First-principles data

pyrite-type CdSe2, temperature: 300, bands: hse06, doping: 19; Boltzmann transport at a constant relaxation time (r2SCAN's bands fitted to HSE06's, with spin-orbit coupling); Seebeck coefficient with 10¹⁹ electrons per cm³ at 300 K from the bands alone: -373 μV/K; conductivity mass with 10¹⁹ electrons per cm³ at 300 K: 0.52 mₑ; complexity factor with 10¹⁹ electrons per cm³ at 300 K: 6.6; peak power factor with electrons at 300 K for 10 fs: 19.2 μW/(cm K²); peak power factor with electrons at 300 K for 10 fs along the best axis: 19.2 μW/(cm K²); ratio of the best axis's peak power factor with electrons at 300 K to the worst axis's at that doping: 1.0